DFT results

With r²SCAN+rVV10, we obtain for the reaction C4H12NSi* + H2O → C4H13NOSi + H* at a full inhibitor layer of bis(dimethylamino)dimethylsilane (bound by SiMe2(NMe2)2 + H* → SiC4H12N* + C2H7N; 0.7 per nm²) on methylated amorphous SiO2 (a model of SiOCH), with 2.8 Si-CH3 and 1.4 OH per nm² (1.45 nm² cell) (remark: one patch of a glass that a learned potential made; the slab may have a lower form) a Bader charge of the reacting Si atom at the transition state of 3.08 e and a Bader charge of the reacting H atom at the transition state of 0.66 e.
Calculations on the etch step (*N)2(*NH)SiF + PF5(g) → (*N)2SiF2···*NH(PF4) (PF5 adding across the Si-N back bond (to *NH)) on β-Si3N4(0001) with NH2 and NH coverages of 6.0 and 6.0 nm⁻² (1.50 nm² cell) with r²SCAN+rVV10 (remark: other bonds change too; the saddle covers only a later part of the step; charges from the smooth valence density) yield a Bader charge of the reacting Si atom at the transition state of 3.15 e, a Bader charge of the reacting N atom at the transition state of -1.86 e, a Bader charge of the reacting P atom at the transition state of 3.73 e and a Bader charge of the reacting F atom at the transition state of -0.85 e.
With r²SCAN+rVV10, we obtain for the reaction O-H* + SiH3(nBu) → O-SiH2(nBu)* + H2 (SiH3(nBu) = butylsilane) on OH-terminated amorphous Al2O3 (7.2 OH nm⁻²) (1.11 nm² cell) (remark: one patch of a glass that a learned potential made; the slab has a lower form) a Bader charge of the reacting Si atom at the transition state of 2.96 e.
With r²SCAN+rVV10, we obtain for the reaction SiHCl(g) → SiHCl* (addition to dangling bonds; the Si atom bridges the two sites) at two neighbouring top atoms (bare C and bare C) on otherwise H-covered 4H-SiC(000-1) (0.98 nm² cell) (remark: the saddle may be that of another motion) a Bader charge of the reacting Si atom at the transition state of 2.13 e.